Simulation summary

| formula | system | theory | remark | binding energy to the surface (negative if bound) [eV] | E_ads − E_ads(clean surface), positive if weaker [eV] |
|---|---|---|---|---|---|
| IrCp(CO)2 adsorbed on Ir(111) precovered with 5.6 CO per nm² | in-plane cell area 1.61 nm² | r2SCAN+rVV10//rev-vdW-DF2 | the same calculation in rev-vdW-DF2 missed its lab check on clean surfaces; an adsorbate's ring lies on the surface, and has nearly left its metal | -3.07 | 1.01 |